## YScPd6 [No. 123]
r2SCAN results
volume-normalised absorption cross-section of a small spherical particle in water over 400–700 nm: 8.3 μm²/μm³
volume-normalised absorption cross-section of a small spherical particle in water over 700–1350 nm: 5.6 μm²/μm³

## Cu3Ta7O19 [No. 176]
r²SCAN + spin-orbit coupling results
VB spin splitting: 0.00 meV
VB spin-splitting coefficient α: 0.00 eV Å
spin splitting ΔCB: 0.00 meV
conduction-band spin-splitting constant α: 0.00 eV Å

## Ba4N2HCl [No. 166]
r²SCAN+rVV10 results
energy above the hull (EAH): 11 meV per atom
cohesive energy of the solid: 3.96 eV/atom
density: 5.02 g/cm3

## Y2Co2Ge2C [No. 12]
r2SCAN results
per-atom electron population of the occupied Y(4d) states: 2.1
per-atom electron population of the occupied Co(3d) states: 7.8
occupied Co 3d band center relative to the Fermi level: -2.44 eV
per-atom electron population of the occupied Ge(4s) states: 1.4
occupied Ge 4s band center relative to the Fermi level: -9.23 eV
per-atom electron population of the occupied Ge(4p) states: 3.0

## Zr3FeIr2Ga2Al [No. 8]
r2SCAN results
per-atom electron population of the occupied Zr(4d) states: 3.0
occupied Zr 4d band center relative to the Fermi level: -2.66 eV
per-atom electron population of the occupied Fe(3d) states: 6.8
occupied Fe 3d band center relative to the Fermi level: -2.23 eV
per-atom electron population of the occupied Ir(5d) states: 7.9
occupied Ir 5d band center relative to the Fermi level: -3.19 eV

## LiTlAl2Br8 [No. 147]
r²SCAN+rVV10 results
me* in the ab plane: 1.3 m_0
me*[001]: 2.9 m_0

## LiPuBe2H8 [P-3]
r2SCAN results
net magnetization: 0.4 μ_B/atom

## V3NiIr2 [Cmmm]
r2SCAN results
V-3d N(EF) per eV per V atom: 1.15
Ni-3d N(EF) per eV per Ni atom: 0.41
Ir-5d N(EF) per eV per Ir atom: 0.35